Simulation summary

Calculations on an Er_{Hf} center in ordered Hf₀.₅Zr₀.₅O₂ (space group P1̄) (ordered phase of the alloy) with r²SCAN with HSE06 band edges + a polaron self-interaction correction (remark: a charge may not be stable; such peaks were too low in GaN; this method missed its lab check on levels) yield an emission peak if radiative (electron capture at charge 0) of 3.64 eV.
With B3LYP-D4/C-PCM, we obtain for the second intermediate in the aqueous cleavage of the In-As bond of In(OH)2(H2O)-AsH2 (a cluster model of InAs) by water (helped by NH3) (3 further explicit waters, etchant at 1 mol/L, a path on which the metal first binds the new group; at this point: with the bond whole and a new group other than water on the metal) a In-As distance (bond to the leaving group) of 2.869 Å, a In-N distance (new bond) of 2.298 Å and an angle between the new bond and the bond to the leaving group of 88 degrees.
Calculations on the elementary step CH₂CCH₂* + * → CH₂CCH* + H* on Ir(111) with harmonic transition-state theory on rev-vdW-DF2 (remark: this method missed its lab check on barriers) yield a log10 of the forward rate constant in s⁻¹ (200 °C) of 9.6, a log10 of the forward rate constant in s⁻¹ (300 °C) of 10.2, a log10 of the forward rate constant in s⁻¹ (400 °C) of 10.6, a log10 of the backward rate constant in s⁻¹ (300 °C, per site at unit coverages) of 7.8 and a log10 of the reaction probability per collision from the gas (300 °C) of 0.0.
Calculations on an O atom (bonded to 1 In, 1 Ga and 1 Zn; 3.78 Å from the defect) at interstitial H (charge +1; as a hydroxyl; nearest metals Ga at 2.4 Å, Zn at 2.5 Å, In at 2.7 Å, Ga at 2.8 Å and In at 3.1 Å) in InGaZnO₄ (amorphous) with r²SCAN (remark: not checked against measurements; a learned potential made the glass; without the cell's charged background, about 0.2 eV higher per unit of positive charge; with the core hole its sign may differ) yield an initial-state O 1s binding-energy shift (relative to its element's mean in the defect-free film) of -0.10 eV and an initial-state O 1s binding-energy shift (relative to the same atom without the defect) of 0.05 eV.
Calculations on a Ti_{W} center in tungsten mononitride (space group Pm3̄m) with r²SCAN (remark: not checked against measurements) yield a solution energy (against bulk Ti and bulk W) of -1.51 eV.
With rev-vdW-DF2, we obtain for a layer of adsorbed acetylacetonate ligands on the Co/Si-terminated CoSi(100) surface (1.56 nm² cell, acac: acetylacetonate) a work function (5.1 per nm²) of 4.99 eV and a mean Bader charge per adsorbate (5.1 per nm²) of -0.88 e.
Calculations on CH₃CHCH₂(a) → CH₃CHCH(a) + H(a) on CoAl(110)-Al/Co with RPBE//rev-vdW-DF2 (remark: not checked against measurements) yield a reaction energy (each species adsorbed separately) of -0.21 eV.
Calculations on an In atom (neighbours O at 2.11, 2.13, 2.15 and 2.19 Å; H at 1.83 Å; nearest metal Ga at 3.09 Å; 1.83 Å from the defect) at an O vacancy holding one H (charge +1; as H on metal; the missing O was bonded to 1 In and 3 Ga; nearest metals Ga at 2.1 Å, Ga at 2.1 Å, In at 2.2 Å, Ga at 2.4 Å and Ga at 3.2 Å) in amorphous In-Ga-O with In:Ga = 1:2 with LAK on r²SCAN geometries (remark: such values missed their lab check, which had only other elements; a learned potential made the glass) yield a quadrupole coupling C_Q of ¹¹⁵In of 272 MHz and a field-gradient asymmetry η of 0.34.
Calculations on an O atom (bonded to 2 In and 2 Zn; 2.88 Å from the defect) at an O vacancy (charge 0; the missing O was bonded to 1 In and 3 Zn; nearest metals Zn at 1.6 Å, Zn at 1.8 Å, In at 1.9 Å, Zn at 3.1 Å and Zn at 3.2 Å) in amorphous In-Zn-O with In:Zn = 1:3 with r²SCAN (remark: such values missed their lab check; a learned potential made the glass; it may ionize in a larger cell) yield a quadrupole coupling C_Q of ¹⁷O of -2.08 MHz and a field-gradient asymmetry η of 0.23.
Calculations on an O atom (in C3H9O3Si; bonded to C and Si; accepting an H bond from O) of the adsorbed product of the step O-H* + SiPh(OMe)3 → O-Si(OMe)3* + C6H6 on amorphous SiO2 with 4.1 OH per nm² (coverage 0.69 per nm²) with r²SCAN+rVV10 (remark: one small patch, and a learned potential made the glass; the surface is metastable, as it has a lower form; the product may have lower forms) yield a bond length O-C of 1.44 Å, a bond length O-Si of 1.64 Å, a hydrogen-bond length from H to its acceptor (accepted from O) of 1.76 Å and a height above the adsorbate-free surface's top heavy atom of 0.7 Å.
Calculations on the band of the O-H stretch of hydrogen-bonded OH bonded to two Ga (the highest in wavenumber of 4 such; 2 modes per cell) on hydroxylated β-Ga2O3(010), with 5.8 terminal OH and 5.8 bridging OH per nm² (1.4 nm² cell) with r²SCAN+rVV10 yield a mean length of the stretching bonds of 0.976 Å and a hydrogen-bond length from H to O of 1.89 Å.
Calculations on the gas-phase reaction Si(CH3)3(NHSi(CH3)3) + cyclo[OSiH2OSiH2] → Si(CH3)3(NHSiH2OSiH2OSi(CH3)3) (second reactant: a molecular model of a siloxane ring of two Si; surface modeled: silica) with PW6B95-D3(BJ)//ωB97X-D3(BJ) (remark: not checked against measurements) yield an activation enthalpy at 298 K (from separated reactants, singlet path) of 32.9 kJ/mol.